Formula; Space group; System; Method; Remark; Formation energy from the elements [eV per atom]
Tl₂As₂TiS₆; P3̄; -; PBE; -; -0.54
WMoSe₄; -; 2D form; PBEsol; -; -0.53
W2Ta2Ge3Si5; Pm; -; LDA; doubtful: it includes the strain energy of another functional's geometry; -0.33
AlGaO₃; Pnma; -; r2SCAN+rVV10; -; -2.61
Ga₂PI; P3m1; -; LDA; doubtful: it includes the strain energy of another functional's geometry; -0.14
Pb₄SnSeTe₄; Imm2; -; PBEsol; doubtful: it includes the strain energy of another functional's geometry; -0.35
Pb₄SeSTe₂; P4/mmm; -; PBE; doubtful: it includes the strain energy of another functional's geometry; -0.42
WSe₃; Pbca; -; PBE; -; -0.13
NaBrF₂; R3̄m; -; PET-MAD-S 1.6 (machine-learned potential); -; -1.71
OsRuAs₄; P2/m; -; PET-MAD-S 1.6 (machine-learned potential); -; -0.36
HfTaSe4; -; sheet; PBEsol; -; -1.02
Cd2SSe; Amm2; -; rev-vdW-DF2; -; -0.43
RuCo₃N; C2; -; PBEsol; doubtful: it includes the strain energy of another functional's geometry; 0.26
Ga₂AlPAs₂; Imm2; -; PBEsol; -; -0.38
KTiOSe; Pmm2; -; PBE; -; -1.58
PdGe; P63/mmc; started as NiAs type; PET-OMat-S (machine-learned potential); -; -0.37
GaAlS3; Cm; -; PBEsol; -; -0.84
TaMo₂WAs₆; Cm; -; PET-MAD-S 1.6 (machine-learned potential); -; -0.29
RuCoPtSi₆; I4mm; -; PBEsol; -; -0.47
WNbSiGe; Pmm2; -; LDA; doubtful: it includes the strain energy of another functional's geometry; -0.16
Fe₃CoAu₂; P3m1; -; PBEsol; -; 0.24
SnPBr; P3m1; -; PET-MAD-S 1.6 (machine-learned potential); doubtful: it includes the strain energy of another functional's geometry; -0.22
Hf₂AuCuSi₄; P4̄m2; -; r2SCAN; doubtful: it includes the strain energy of another functional's geometry; -0.41
ZrSi5Ge5C; Cm; -; LAK; doubtful: it includes the strain energy of another functional's geometry; 0.11
KP₂; Fd3̄m; -; PBE+D3(BJ); doubtful; 0.02
CdSn₂SSe₂; P3m1; -; PET-OMAD-S (machine-learned potential); -; -0.46
WMoSe₂S₂; P6̄m2; -; rev-vdW-DF2; doubtful: it includes the strain energy of another functional's geometry; -0.77
CoFe; P6̄m2; -; PBE; doubtful: it includes the strain energy of another functional's geometry; 0.19
MgHg₂ZnSe₄; Pmm2; -; PBEsol; -; -0.55
NbWCo₄; F4̄3m; -; SevenNet-0 (machine-learned potential); -; -0.17
Zn₂VAsO₇; C2/m; -; revPBE; doubtful: it includes the strain energy of another functional's geometry; -1.46
In₂TaNb₃Ge₄Sb₂; I4mm; -; SevenNet-l3i5 (machine-learned potential); -; -0.16